First-principles data

The (11-20) facet of ZnTe (space group P6422, No. 181) (5.0 Å film) was studied in HISS, where its ionization potential equals 5.59 eV. In experiments on ZnTe (phase not stated), the ionisation energy is 5.76 eV (photothreshold).
A neutral aluminum-site vacancy (next to 5 Ag and 7 Al) in Al5Ag3 (space group P2/m, No. 10) (32-atom cell) was studied in MS-PBEl, where its near-Fermi-level density of states (DOS, window half-width ≈ 0.4 eV) equals 0.329 states/eV per atom.
Within DFT (LDA), the (001) facet of Ni3PtSi4 (space group P21/m, No. 11) (11.3 Å film) is found to have a work function φ of 4.63 eV.
Within DFT (r2SCAN), a nitrogen atom occupying a sulfur lattice site (site 1 of 2) in KS (space group P-62m, No. 189) (1 in 18) is found to have a substitution energy of 3.56 eV.